DFT results

Within HSE, a (110)-oriented surface of tetragonal Zr2TaFe [P4mm] (4.4 Å film) is found to have a work function of 4.06 eV.